Computed values

We ran HSE06 on Cs2CuNiAs2 in P1 and found that its calculated band gap is 0.00 eV.
When the (010) surface plane of TaWMo$_2$ in Imm2 (4.5 Å thin film) is calculated with HSE06, the calculated band gap is 0.00 eV.